First-principles data

| Crystal | Space group | Theory | Result |
|---|---|---|---|
| Sc6BiSb2Te3 | C2/m | r2SCAN+rVV10 | quadrupole coupling size (Sb) 6.51 MHz; highest NQR line (Sb) 1.89 MHz |
| MgSb2H2F14 | Pnma | r2SCAN | calculated least direct gap 5.80 eV; calculated band gap with spin-orbit coupling 5.80 eV |
| CoNaAsO4 | R-3 | r2SCAN+U | hole mass (in the ab plane) 10 m_e |
| Sn3InMg4Sr2 | P-4m2 | r2SCAN | interband ε2 (3 eV) 21; interband ε2 (5 eV) 4.1 |
| SnGaCa2N | P2_1/m | r2SCAN | elastic constant (C44) 27.6 GPa; elastic constant (C55) 28.2 GPa; elastic constant (C66) 43.1 GPa; elastic constant (C15) 8.0 GPa; elastic constant (C25) 3.1 GPa; elastic constant (C35) 6.5 GPa |
| Nb2AcTlO7 | P4/mmm | HSE06 | calculated least direct gap 3.33 eV; calculated band gap with spin-orbit coupling 2.98 eV; calculated least direct gap with spin-orbit coupling 3.17 eV |
| K6U5O23As2 | P2_1/c | r2SCAN shifted to the HSE06 gap+SOC | refractive index at 589 nm (along c) 1.83; refractive index at 589 nm (along b) 1.88; refractive index at 589 nm (perpendicular to the bc plane) 1.88 |
| RhFe4Hf | F-43m | r2SCAN+SOC | orbital moments (spins along a, Hf) -0.032 μB; orbital moments (spins along a, Fe) 0.049 μB; orbital moments (spins along a, Rh) 0.094 μB |
| MnHfTaO6 | P42nm | r2SCAN+U | net moment 0.00 μB/atom |
| Ga2ZnCu9 | P4/mmm | r2SCAN | volume 12.1 Å³/atom |
| Ni4Ag3SrO12 | Im-3 | r2SCAN+U | states at the Fermi level per eV per atom of its element (Ag 4d) 0.17; states at the Fermi level per eV per atom of its element (Sr 4d) 0.030; states at the Fermi level per eV per atom of its element (Ni 3d) 0.16; states at the Fermi level per eV per atom of its element (O 2p) 0.28 |
| RhNiRbBr6 | P312 | r2SCAN+U+rVV10 | quadrupole coupling size (Br) 245 MHz; highest NQR line (Br) 139 MHz |